Simulation summary

GFN1-xTB (tight binding) run on Ru, -1.5% uniaxial strain along [0001] (remark: without LO-TO splitting) finished: highest phonon wavenumber at q = 0 (without LO–TO splitting) = 226 1/cm
BEEF-vdW run on CaAg2Se4 (space group I41/a) (remark: doubtful: it relaxed to a cell whose proportions differ from the given one's by over 8%) finished: D(E) averaged from about 0.4 eV below to about 0.4 eV above EF = 0.423 states/eV per atom
PBEsol run on RbKCaH4 (space group I4mm), +3.6% shear strain between [001] and [100] finished: static dielectric constant = 12.9
TM run on LaPd2Ga (space group R-3m) finished: ΔHf = -0.78 eV atom⁻¹